HISS run on oxygen vacancy near the a-HfO2/a-InGaZn4O7 interface, 2.0 Å into the amorphous InGaZn4O7 from interface 2, at a site bonded to 1 Ga + 1 In + 2 Zn (remark: one site in one model; one charge is only metastable; the glass itself may hold the carrier; the defect moves or rebonds away from this site; includes a wider rearrangement of the stack; a lower structure may be missing; the same calculation in HSE06 missed its lab check) finished: transition level above valence band of amorphous InGaZn4O7 (+2/0) = 3.50 eV
HSE06 run on an O vacancy near the interface of amorphous Al2O3 on amorphous InGaZn4O7, 0.1 Å into the amorphous Al2O3 from interface 1, at a site bonded to 2 Al + 2 Zn (remark: one site in one model; a metastable level; not converged with the cell's size; this method missed its lab check) finished: transition level above valence band of amorphous InGaZn4O7 (+1/0) = 2.24 eV, transition level below conduction band of amorphous InGaZn4O7 (+1/0) = 0.23 eV, transition level above valence band of amorphous Al2O3 (+1/0) = 2.10 eV, transition level below conduction band of amorphous Al2O3 (+1/0) = 3.34 eV